First-principles data

BaCaCdSb2 in Cmc21, No. 36; DFT (PBEsol); bulk modulus: 38 GPa